Formula  Symmetry  Case  Theory  Remark  Formation enthalpy [eV atom⁻¹]
TaMoRhCu5  Cm  (2+2) SL  GGA-PBEsol  -  0.13
InGaAl2Sb2As2  P2  (1+1) SL  GGA-PBEsol  -  0.00
La2CuAuIn2Ga4  Pmm2  (1+1) SL  GGA-PBEsol  -  -0.57
La2Y2GePTe2  Cmm2  (2+2) SL  r²SCAN+SOC  doubtful: it includes the strain energy of another functional's geometry  -1.54
Mo2IrCo  I4/mmm  -  HSE  -  0.06
Zr6Ge2N  P-31m  -  r²SCAN  -  -0.61
CoNi3Al2  Cm  -  PET-OMat-S (machine-learned potential)  -  -0.33
Ba4Pt2AuZn  P-6m2  -  PET-OMat-S (machine-learned potential)  -  -0.59
NbMo5  C2/m  -  PET-OMat-S (machine-learned potential)  -  -0.05
Ce2NiZn3  Pmm2  -  PET-OMat-S (machine-learned potential)  -  -0.32
V2CoNiSi2  P-3m1  (2+2) SL  PET-OMat-S (machine-learned potential)  -  -0.51
Mn2Ir5Rh5  Pmma  2 + 2 superlattice  MACE-MPA-0 (machine-learned potential)  -  -0.11
SrIr2B2  Fddd  -  r²SCAN  -  -0.73
HgGeBi2  I-42d  -  BLYP  doubtful: it includes the strain energy of another functional's geometry  0.14
La4GePTe2  Cmmm  -  PET-MAD-S 1.6 (machine-learned potential)  -  -1.61
YPtNiIn  P63mc  -  MACE-MPA-0 (machine-learned potential)  -  -0.69